First-principles data

At the r²SCAN+rVV10 level, Ca3PdO4 (C2/m) shows a theoretical density of 4.58 g/cc, an energy above the convex hull of competing phases of 94 meV/atom and a cohesive energy per atom of 5.37 eV atom⁻¹.
At the GGA-PBEsol level, NaGaSe2 (I-42d) shows a magnetic moment per atom of 0.00 μB per atom.